Simulation summary

Within vdW-DF3-opt2, Zr3C2 (P-3m1) is found to have a lowest optical phonon frequency at Γ (imaginary shown as negative) of 122.7 cm⁻¹.